First-principles data

Ni2Ge in P63/mmc, As_{Ge} defect, 1 in 12 | DFT-r2SCAN | unit cell dimension a: 3.979 Å | c: 5.052 Å | average nearest-neighbor distance at the 11-coordinate dopant site: 2.518 Å | lattice volume change on a per-atom basis: 0.328 %
Ti5Nb2Au in I4/mmm, neutral V_{Ti} defect (next to 2 Au, 4 Nb and 2 Ti), 32-atom cell, from the pure elements | DFT-PBEsol | formation energy: 2.0 eV
Sr3Au2In7 in C2/m, (1 0 0) surface plane, 10.0 Å film | r2SCAN+rVV10 | E_surf: 0.8 J/m2
TiW3 in Fm-3m, (1 1 0) surface plane, 11.1 Å film | DFT-r2SCAN | electronic DOS in a window of about ±0.2 eV centered on the Fermi energy: 0.836 states/eV per atom
HfZr2V2N5 in R-3m, neutral Hf vacancy, 40-atom cell | DFT-PBEsol | electronic DOS in a window of about ±0.4 eV centered on the Fermi energy: 0.391 states/eV per atom | cell spin magnetic moment: 0.001 μ_B | largest local magnetic moment (spin contribution): 0.001 μ_B
VW2Ge3Si3 in I4mm, (1 1 0) surface plane, 6.8 Å film | GAM | electronic DOS in a window of about ±0.2 eV centered on the Fermi energy: 0.830 states/eV per atom
Sr2SnSb2 in P4/mbm | PET-OMAD-S (machine-learned potential) (remark: doubtful: the cell is unstable against strain in DFT) | elastic stiffness constant C11: 43.05 GPa | elastic stiffness constant C12: 47.85 GPa | elastic stiffness constant C13: 24.63 GPa | elastic stiffness constant C33: 75.53 GPa | elastic stiffness constant C44: 21.46 GPa
ZrNb2Mo2 in Cmcm, (0 0 1) surface plane, 9.3 Å film | BEEF-vdW (remark: doubtful: it includes the strain energy of another functional's geometry) | E_surf: 2.2 J/m2
Ba2YPd3Sb4 in C222 | DFT-r2SCAN | electronic DOS in a window of about ±0.4 eV centered on the Fermi energy: 0.362 states/eV per atom
WPd5Cu4 in P4/mmm, neutral V_{Cu} defect (site 2 of 2), 40-atom cell, from the pure elements | r2SCAN+SOC (remark: doubtful: it includes the strain energy of another functional's geometry) | formation energy: 1.3 eV
MgY2Sn9 in P4/mmm | DFT-HSE06 | electronic DOS in a window of about ±0.4 eV centered on the Fermi energy: 0.423 states/eV per atom
RbScGaF7 in Amm2 | HSE06+BSE | lowest direct exciton binding energy: 1.521 eV | excitation energy of the lowest-lying bright excitonic state: 6.181 eV | BSE refractive index at 589 nm: 1.603
MoNi2, (001) film, about 8 Å thick ({0001} on the underlying hexagonal axes), with Cu for the outermost Ni | DFT (LDA) | computed band-gap energy: 0.0 eV
FeSi-type RuSi in P213, Ir substituting for Ru, 1 in 16 | DFT-r2SCAN | cell spin magnetic moment: 0.996 μ_B | largest local magnetic moment (spin contribution): 0.130 μ_B
Ba4Sr5Ir in I4/mmm | EV93 | electronic DOS in a window of about ±0.4 eV centered on the Fermi energy: 1.165 states/eV per atom
Cr2Co3Ni3 in Fmmm | PET-OMat-S (machine-learned potential) | transverse wave speed cT in a polycrystalline solid: 3.591 km s⁻¹ | θD from elastic constants: 534.2 K
tetragonal TlS in I4/mcm | DFT-r2SCAN | formation enthalpy: -0.3 eV per atom; vs observed: formation enthalpy = -52.72 kJ/mol (298 K)
WNi2 in P6/mmm, (10-10) surface plane, 3.5 Å film | PBEsol+DMFT | max. long-lived d moment (PM state): 0.311 μ_B | highest instantaneous on-site magnetic moment of the d electrons: 1.052 μ_B | quasiparticle mass renormalization: 1.714
CsCl-type RhAl, Li_{Al} defect, 1 in 16 | DFT-r2SCAN | electronic DOS in a window of about ±0.4 eV centered on the Fermi energy: 0.179 states/eV per atom
Rh2CoAl3 in P4/mmm | vdW-DF2 (remark: doubtful: it includes the strain energy of another functional's geometry) | formation enthalpy: -0.8 eV per atom
Na4NiTeO6 in P-1, neutral V_{Na} defect (site 5 of 5), 48-atom cell | DD-RSH-CAM | computed widest gap in the density of states around EF: 3.403 eV | computed highest occupied to lowest unoccupied eigenvalue gap: 3.403 eV | cell spin magnetic moment: 7 μ_B | largest local magnetic moment (spin contribution): 1.828 μ_B
M'-type YTaO4, Rh_{Ta} defect, 1 in 4 | B3LYP | computed highest occupied to lowest unoccupied eigenvalue gap: 1.960 eV | cell spin magnetic moment: 2 μ_B | largest local magnetic moment (spin contribution): 0.973 μ_B
CdI2, Al_{Cd} defect in a sheet, 1 in 12 | DFT-r2SCAN | work function Φ: 4.2 eV
Tl2RuCl2Br4 in C2/m, (110) surface, 22.6 Å film | DFT-PBEsol | work function Φ: 5.8 eV